DFT results

Formula & Symmetry & Theory & Formation energy from the elements [eV per atom] \\
\hline
Al6CoIr2Nb2Ti & Cmmm & r²SCAN & -0.65 \\